1. Ti3WC4 (space group No. 166): DFT (r2SCAN) ΔE_f -0.75 eV per atom
2. Bi3SbS6 (space group No. 26): hybrid DFT (HSE06) calculated VBM–CBM gap 1.82 eV
3. Zr5Ga2C3 (space group No. 166): DFT (PBEsol) shear modulus 103 GPa, elastic modulus (E) 250 GPa
4. CaPt3Al2 (space group No. 191): DFT (r2SCAN) calculated VBM–CBM gap 0.00 eV